DFT results

C3H7O3Br (space group P1) was studied in r²SCAN, where its volumetric mass density equals 1.71 g/cc, its energy relative to the most stable decomposition products equals 358 meV per atom and its energy of cohesion equals 3.89 eV atom⁻¹. monoclinic NaFeCrO5 (space group C2/c) was studied in r²SCAN, where its volumetric mass density equals 3.63 g/cc, its energy relative to the most stable decomposition products equals 26 meV per atom and its energy of cohesion equals 4.78 eV atom⁻¹. Within PBE, trigonal Zr6TiMo9Si2 (space group P-3m1) is found to have a volumetric mass density of 7.83 g/cc, an energy of cohesion of 6.29 eV atom⁻¹ and a DOS at the Fermi level of 0.78 per eV per atom. Within r²SCAN, orthorhombic MnCo2As (space group Cmcm) is found to have a volumetric mass density of 8.04 g/cc, an energy relative to the most stable decomposition products of 154 meV per atom, an energy of cohesion of 3.98 eV atom⁻¹ and a DOS at the Fermi level of 0.35 per eV per atom. Within r²SCAN, triclinic LiSrC2N (space group P1) (NSP calculation) is found to have a volumetric mass density of 3.03 g/cc and an energy of cohesion of 5.14 eV atom⁻¹. Within r²SCAN, orthorhombic ErCl3 (space group Cmcm) is found to have a volumetric mass density of 4.65 g/cc and an energy relative to the most stable decomposition products of 27 meV per atom. In experiments on ErCl3 (monoclinic, C2/m), the density is 3.77 g/cm³ (298 K, X-ray density). Within r2SCAN+rVV10, orthorhombic Li2CrCl4 (space group Cmmm) is found to have a volumetric mass density of 2.57 g/cc, an energy relative to the most stable decomposition products of 17 meV per atom and an energy of cohesion of 3.57 eV atom⁻¹. Within PBE, orthorhombic BiSI (space group Pnma) is found to have a volumetric mass density of 5.80 g/cc, an energy relative to the most stable decomposition products of 1 meV per atom and an energy of cohesion of 2.72 eV atom⁻¹. In experiments on BiSI (Pnma), the density is 6.6 g/cm³ (paraelectric phase I). Within r²SCAN, tetragonal K2CuMnF6 (space group I4/mmm) is found to have a volumetric mass density of 3.78 g/cc, an energy relative to the most stable decomposition products of -2 meV per atom and an energy of cohesion of 4.12 eV atom⁻¹. triclinic Mn2CrF6 (space group P-1) was studied in r2SCAN+rVV10, where its volumetric mass density equals 3.99 g/cc, its energy relative to the most stable decomposition products equals 35 meV per atom and its energy of cohesion equals 4.61 eV atom⁻¹. hexagonal TaFeB (space group P-62m) was studied in r²SCAN, where its volumetric mass density equals 12.49 g/cc, its energy relative to the most stable decomposition products equals 24 meV per atom, its energy of cohesion equals 6.84 eV atom⁻¹ and its DOS at the Fermi level equals 0.48 per eV per atom. orthorhombic NbVO4 (space group Cmmm) was studied in r2SCAN+U, where its volumetric mass density equals 5.18 g/cc and its energy relative to the most stable decomposition products equals 35 meV per atom. Within r²SCAN, tetragonal MgCo6P4 (space group I4/mmm) is found to have a volumetric mass density of 6.47 g/cc, an energy relative to the most stable decomposition products of 15 meV per atom, an energy of cohesion of 4.49 eV atom⁻¹ and a DOS at the Fermi level of 0.28 per eV per atom. hexagonal BaAuSb (space group P63/mmc) was studied in HSE06, where its volumetric mass density equals 8.10 g/cc. Within r2SCAN+U, triclinic Li2Ni3Al2O8 (space group P1) is found to have a volumetric mass density of 4.61 g/cc and an energy relative to the most stable decomposition products of 31 meV per atom. orthorhombic Y7ScO12 (space group I212121) was studied in r²SCAN, where its volumetric mass density equals 4.91 g/cc, its energy relative to the most stable decomposition products equals 16 meV per atom and its energy of cohesion equals 7.20 eV atom⁻¹.